Computed values

[r2SCAN+rVV10] single Ir adatom at a close-packed step of Al(100) (remark: this method missed its lab check on barriers; the adatom is metastable, as it's lower once it enters or rearranges the surface; it may sink or react before it hops): energy barrier for hops parallel to the step, at its lower edge = 0.921 eV